Calculated properties

| Formula | Case | Method | Remark | Result |
|---|---|---|---|---|
| gaseous ReBr | name: rhenium monobromide | binary-encounter-Bethe (BEB) theory on G0W0 levels//ωB97X-D3(BJ) | not checked against measurements; a ground state's spin is unsure | Maxwellian EII rate coefficient at kT_e = 2 eV 7e-16 m³/s; Maxwellian EII rate coefficient at kT_e = 3 eV 4.5e-15 m³/s; Maxwellian EII rate coefficient at kT_e = 5 eV 2.3e-14 m³/s; Maxwellian EII rate coefficient at kT_e = 10 eV 9.8e-14 m³/s |
| gaseous Cu(dmap) | name: (1-dimethylamino-2-propoxo)copper | binary-encounter-Bethe (BEB) theory on G0W0 levels//ωB97X-D3(BJ) | not checked against measurements | Maxwellian EII rate coefficient at kT_e = 2 eV 8.4e-16 m³/s; Maxwellian EII rate coefficient at kT_e = 3 eV 5.4e-15 m³/s; Maxwellian EII rate coefficient at kT_e = 5 eV 3.1e-14 m³/s; Maxwellian EII rate coefficient at kT_e = 10 eV 1.5e-13 m³/s |
| gaseous S(NEtMe)2 | name: bis(ethylmethylamido)sulfur | binary-encounter-Bethe (BEB) theory on G0W0 levels//ωB97X-D3(BJ) | not checked against measurements | Maxwellian EII rate coefficient at kT_e = 2 eV 9.4e-16 m³/s; Maxwellian EII rate coefficient at kT_e = 3 eV 6.5e-15 m³/s; Maxwellian EII rate coefficient at kT_e = 5 eV 3.8e-14 m³/s; Maxwellian EII rate coefficient at kT_e = 10 eV 1.9e-13 m³/s |
| gaseous CoF(iPr-amd) | name: (N,N'-diisopropylacetamidinato)fluorocobalt | binary-encounter-Bethe (BEB) theory on G0W0 levels//ωB97X-D3(BJ) | not checked against measurements | Maxwellian EII rate coefficient at kT_e = 2 eV 6.6e-16 m³/s; Maxwellian EII rate coefficient at kT_e = 3 eV 5.2e-15 m³/s; Maxwellian EII rate coefficient at kT_e = 5 eV 3.5e-14 m³/s; Maxwellian EII rate coefficient at kT_e = 10 eV 1.9e-13 m³/s |
| gaseous Fe(dmbd)(CO)2 | name: dicarbonyl(2,3-dimethylbutadiene)iron | binary-encounter-Bethe (BEB) theory on Hartree-Fock orbitals with an ωB97M-V threshold | not checked against measurements; a ground state's spin is unsure | Maxwellian EII rate coefficient at kT_e = 2 eV 9.5e-16 m³/s; Maxwellian EII rate coefficient at kT_e = 3 eV 5.3e-15 m³/s |
| gaseous WCl5(OEt) | name: pentachloro(ethoxo)tungsten | binary-encounter-Bethe (BEB) theory on G0W0 levels//ωB97X-D3(BJ) | not checked against measurements | Maxwellian EII rate coefficient at kT_e = 2 eV 5.8e-16 m³/s; Maxwellian EII rate coefficient at kT_e = 3 eV 5.4e-15 m³/s; Maxwellian EII rate coefficient at kT_e = 5 eV 3.9e-14 m³/s; Maxwellian EII rate coefficient at kT_e = 10 eV 2.1e-13 m³/s |
| gaseous Ge(NHMe)(NEtMe) | name: (ethylmethylamido)(methylamido)germanium | binary-encounter-Bethe (BEB) theory on G0W0 levels//ωB97X-D3(BJ) | not checked against measurements | Maxwellian EII rate coefficient at kT_e = 2 eV 8.7e-16 m³/s; Maxwellian EII rate coefficient at kT_e = 3 eV 5.8e-15 m³/s; Maxwellian EII rate coefficient at kT_e = 5 eV 3.3e-14 m³/s; Maxwellian EII rate coefficient at kT_e = 10 eV 1.6e-13 m³/s |
| gaseous Si(NH2)(OMe)2 | name: amidodimethoxosilicon | binary-encounter-Bethe (BEB) theory on G0W0 levels//ωB97X-D3(BJ) | not checked against measurements | Maxwellian EII rate coefficient at kT_e = 2 eV 4.6e-16 m³/s; Maxwellian EII rate coefficient at kT_e = 3 eV 3.2e-15 m³/s; Maxwellian EII rate coefficient at kT_e = 5 eV 2e-14 m³/s; Maxwellian EII rate coefficient at kT_e = 10 eV 1e-13 m³/s |